Q: What does SevenNet-0 (machine-learned potential) give for InGaO3 (C2/m, No. 12)?
A: The heat of formation is -1.66 eV per atom.

Q: What does DFT-LDA give for HfCd (P4/nmm) (remark: doubtful: it includes the strain energy of another functional's geometry)?
A: The heat of formation is -0.08 eV per atom.

Task: estimate the r²SCAN result for NbSiCSn (P3m1, No. 156) (remark: doubtful: it includes the strain energy of another functional's geometry).
Answer: heat of formation 0.52 eV per atom

Q: What does SevenNet-l3i5+D3(BJ) (machine-learned potential) give for HfZrGe2O8 (I-4, No. 82)?
A: The heat of formation is -2.64 eV per atom.

Task: estimate the DFT-LDA result for CdZn5Se6 (P3m1, No. 156) (remark: doubtful: it includes the strain energy of another functional's geometry).
Answer: heat of formation -0.61 eV per atom

Task: estimate the GGA-PBE result for TiSiC2 (P3m1, No. 156).
Answer: heat of formation -0.14 eV per atom

Q: What does SevenNet-l3i5 (machine-learned potential) give for sillimanite (Al2SiO5)?
A: The heat of formation is -2.94 eV per atom.
Experimentally, it has a formation enthalpy of -3.3504 eV/atom (sillimanite, 298.15 K).

Q: What does r2SCAN+rVV10 give for Mg3GeO4 (Cm, No. 8)?
A: The heat of formation is -2.46 eV per atom.